Computed values

We ran LAK on r²SCAN geometries on Sn-substituted BAs (F-43m, B-site dopant fraction 6.25%, dopant concentration 2.3×10²¹ cm⁻³) (periodic array of neutral dopants, at the undoped r2SCAN lattice, no spin-orbit coupling) (remark: the same calculation in HSE06 missed its lab check) and found that its computed change in the band gap (undoped host with as many electrons in jellium) is -0.019 eV, its optical effective mass (undoped host with as many electrons in jellium) is 0.419 m_e and its unscreened plasma energy (undoped host with as many electrons in jellium) is 2.74 eV. We ran r2SCAN on an In atom (bonded to 6 O; 3.55 Å from the defect) at interstitial H (charge -1; as a hydroxyl; nearest metals Zn at 2.5 Å, Zn at 2.5 Å, Ga at 2.6 Å, Ga at 2.6 Å and Ga at 2.9 Å) in amorphous In-Ga-Zn-O (In:Ga:Zn = 1:2:1) (remark: such values missed their lab check, which had only other elements; a learned potential made the glass; metals trap two of the electrons, and in HSE06 such forms are almost never as stable as charge +1; includes a lasting rearrangement of the glass) and found that its quadrupole coupling C_Q of ¹¹⁵In is -126 MHz and its field-gradient asymmetry η is 0.83. When Ti on Al's site next to Zr on Al's site in wurtzite AlN in P63mc (charge -1, spin 1/2, about Cs symmetry, nucleus: N with 2 Al at 1.80 Å, 1 Ti at 2.05 Å and 1 Zr at 2.09 Å, 2.09 Å from the atom with the most spin) is calculated with r²SCAN on HSE06 geometries (remark: the ground state is unsure), the quadrupole coupling eQVzz/h of ¹⁴N is -0.94 MHz and the net spin on the atom (in its Voronoi cell) is 0.039 electrons. When the gas-phase dissociative ionization of WF6(thf) forming the WF6⁺ ion and neutral tetrahydrofuran plus 2 e⁻ (thf: tetrahydrofuran) is calculated with B2GP-PLYP-D3(BJ)//ωB97X-D3(BJ) (remark: not checked against measurements), the thermochemical threshold energy at 0 K is 14.06 eV. When the decomposition of chemisorbed or physisorbed Al(C2H5)2Cl to surface-bound Al(C2H5)2 and Cl on Al/Ru-terminated RuAl(110) is calculated with harmonic transition-state theory on RPBE//rev-vdW-DF2, the log10 of the forward rate constant in s⁻¹ (200 °C) is 10.9, the log10 of the forward rate constant in s⁻¹ (300 °C) is 11.3, the log10 of the forward rate constant in s⁻¹ (400 °C) is 11.6, the log10 of the backward rate constant in s⁻¹ (300 °C, per site at unit coverages) is 10.2 and the log10 of the reaction probability per collision from the gas (300 °C) is -1.2. We ran TASK on r²SCAN geometries on InGaZnO4 (space group R3m) with 4% Zr substitution on the In sublattice (4.9×10²⁰ cm⁻³) (crystal with Ga and Zn in separate layers, periodic array of neutral dopants, at the undoped r2SCAN lattice, no spin-orbit coupling) (remark: the same calculation in HSE06 missed its lab check) and found that its computed change in the band gap (undoped host with as many electrons in jellium) is -0.011 eV, its rise of the absorption edge (undoped host with as many electrons in jellium) is 0.714 eV, its optical effective mass (undoped host with as many electrons in jellium) is 0.367 m_e and its unscreened plasma energy (undoped host with as many electrons in jellium) is 1.36 eV. When an In atom (with a share of the trapped electrons; neighbours O at 2.16, 2.18, 2.18 and 2.29 Å; nearest metal Zn at 2.65 Å; 2.1 Å from the defect) at an O vacancy holding one H (charge -1; as H on metal; the missing O was bonded to 1 In and 3 Zn; nearest metals Zn at 1.6 Å, Zn at 1.9 Å, In at 2.1 Å, Zn at 2.5 Å and Zn at 3.1 Å) in amorphous indium zinc oxide with an atomic In:Zn ratio of 1:5 is calculated with LAK on r²SCAN geometries (remark: such values missed their lab check, which had only other elements; a learned potential made the glass; it may ionize in a larger cell; metals trap two of the electrons, and in HSE06 such forms are almost never as stable as charge +1), the quadrupole coupling C_Q of ¹¹⁵In is -207 MHz and the field-gradient asymmetry η is 0.27. When the bound vacancy–fluorine pair in Pd in Fm-3m (F next to 12 Pd) is calculated with PBEsol on rescaled r²SCAN geometries (remark: not checked against measurements; run without spin, though r2SCAN would give the crystal moments), the binding energy of interstitial F to the vacancy (positive if they attract, without zero-point energy) is 2.75 eV and the binding energy of interstitial F to the vacancy (positive if they attract, with zero-point energy from r2SCAN) is 2.79 eV. We ran DD-r²SCAN on tin at a substitutional site complexed with the nickel interstitial in Si-I (net spin 1 μB at charge +1 and 0 μB at charge 0) (remark: the pair isn't bound at some charges; such barriers missed their lab check, and real ones can be far lower) and found that its Marcus capture barrier (hole capture at charge 0) is 0.00 eV. When the third transition state in the aqueous cleavage of the Si-O bond of SiF3-OSiH3 (a cluster model of SiO2) by F⁻ (4 further explicit waters, etchant at 1 mol/L, associative path; at this point: 2 H transfers) is calculated with B3LYP-D4/C-PCM, the Si-O distance (bond to the leaving group) is 1.775 Å and the magnitude of the imaginary frequency is 708 cm-1. When N on O's site with added H near the interface of amorphous Al2O3 on amorphous InGaZnO4 (0.2 Å into the amorphous InGaZnO4 from interface 1) is calculated with TASK (remark: one site in one model; a metastable level in HSE06; the glass itself may hold the carrier; the passivant doesn't stay bonded at the defect; includes a wider rearrangement of the stack; the same calculation in HSE06 missed its lab check), the transition level above valence band of amorphous InGaZnO4 (+3/+2) is 0.84 eV. We ran RPBE//r²SCAN+rVV10 on the etch step (*N)3SiF + HF(g) + H2O(g) → (*N)2SiF2 + *NH + H2O(g) (HF breaking the Si-N back bond, with H2O as the proton's relay) on a-Si3N4 with 4.3 NH2/nm² and 4.3 NH/nm² (at the Si that starts bonded to F at 1.61, N at 1.74, N at 1.74 and N at 1.75 Å, whose 1.74 Å bond breaks, 1.16 nm² cell) (remark: not checked against measurements; one patch of a glass that a learned potential made; one site of one small amorphous model; the surface is metastable, as it has a lower form) and found that its co-adsorption energy of both molecules before reaction (negative if bound) is -0.75 eV. We ran ωB97X-D3(BJ) on the gas-phase reaction Cu(iPr-amd) + Cl → Cu(CH3CH(CH3)NC(CH3)NC(CH3)CH3) + HCl (iPr-amd: N,N'-diisopropylacetamidinate) and found that its reaction entropy at 298 K and 1 bar is 24.1 J/(mol K). We ran PBEsol on r²SCAN geometries on Nb vacancy (V_Nb) in amorphous NbN (mean over sites) (remark: not checked against measurements; a learned potential made the glass; sites were chosen for an easy hop of the host's atom) and found that its barrier for a neighbouring Nb atom to hop in is 1.54 eV. When Ca diffusion along the coincidence interface of Rh(111) with Al-terminated α-Al2O3(0001) (matched at 3:1 surface cells, rotated by 30°, Al2O3 strained by -2.2% and -2.2%) is calculated with PBEsol (remark: the same calculation in r2SCAN missed its lab check; an idealized interface; the cell's two interfaces act on each other across the thin layer), the migration barrier of the pair of substitutional Ca and a vacancy on Rh sites (along [-101]) is 2.53 eV and the migration barrier of the pair of substitutional Ca and a vacancy on Rh sites (along [1-21]) is 2.53 eV. We ran r²SCAN + transition-state theory with a kT/h prefactor on V_O near the interface of SiO2 on Si0.5Ge0.5(001), Si0.5Ge0.5 lattice-matched in plane to Si (2.0 Å into the amorphous SiO2 from interface 1, total charge +1, reaction: among the atoms of Si-H-Si, a step that breaks Si-H and forms Si-Si and O-H) (remark: one path at one site in one model; a more direct path may be much lower; not checked against measurements) and found that its log10 of the zero-point-corrected forward rate per second (at 125 °C) is -20.3 and its log10 of the zero-point-corrected forward rate per second (at 400 °C) is -6.5.